DFT results

tetragonal Ir10CoNi (I4/mmm) by HISS (remark: doubtful: the cell isn't fully relaxed) → volume 13.7 Å³ per atom
tetragonal TaAlN (P4/nmm) by PBEsol (remark: without LO-TO splitting) → highest zone-center phonon frequency 635 cm⁻¹
trigonal Sn2MoS2Se4 (P-3m1) by r²SCAN+SOC → net magnetic moment 0.22 μB per atom
tetragonal Sc2AlN3 (I4/mmm), +1.5% uniaxial strain along [001] by PBEsol → lowest optical phonon at the zone centre (negative if imaginary) 153.1 cm⁻¹
Ag2B2SSe3 (C2) by TM (remark: doubtful) → hole mass (harmonic mean over directions) 0.342 m_e
Ir7Rh (Fm-3m) by PBEsol → resistivity at 300 K 5.0 μΩ cm
hexagonal V2Nb3N5 (P-6m2) by PET-OMat-S (machine-learned potential) → formation energy -1.11 eV per atom
monoclinic Cd2Mg4SOTe4 (C2) by PBEsol (remark: without LO-TO splitting) → highest zone-center phonon frequency 499 cm⁻¹